Calculated properties

At the DFT (r2SCAN) level, MnZr₂Se₄ (201) (C2/m) (outermost layer Mn₀.₅Se₀.₅ (out of MnSe₂), subsurface half a plane of Zr, half a plane of Se, half a plane of Se, half a plane of Zr, Mn₀.₅Se₁.₅ (out of MnSe₂) and Zr) shows a perpendicular relaxation of the outermost selenium atoms away from the slab's central plane of 0.09 Å and a perpendicular relaxation of the outermost manganese atoms away from the slab's central plane of -0.10 Å. At the hybrid DFT (HSE06) level, a Nb atom occupying a Ga lattice site in monoclinic Ga₂O₃ (lattice site 4i, frac. coords [0.34, 0, 0.19]) (remark: further charges may be stable) shows a no-phonon line energy for hole trapping by the defect in charge state +1 of 2.82 eV, a lattice relaxation energy for hole capture by the +1 charge state of 1.02 eV, a mean phonon energy of the q → q + 1 hole-capture transition with q = +1 of 75 meV, a lower bound on the electron–phonon coupling strength (Huang–Rhys S) for hole capture at defect charge +1 of 13.6, a classical activation energy for non-radiative capture of a hole by the defect with charge +1 of 0.79 eV and a PL band maximum ħω_max for radiative capture of a VBM hole in charge state +1 of 1.80 eV. According to hybrid DFT (HSE06), the (010) surface of Sn2P2Se6 (P21/c) (ending in Se over half a plane of Se and Sn, from the bulk band edges) has an electron affinity χ of 4.07 eV. At the r2SCAN with HSE06 band edges level, an O vacancy defect in BiScO₄ (Cmmm) (Wyckoff position 4g (0.31, 0, 0)) (remark: further charges may be stable) shows a no. of unpaired e⁻ (charge +2) of 0.00, a no. of unpaired e⁻ (charge +1) of 1 and a no. of unpaired e⁻ (charge 0) of 0.00.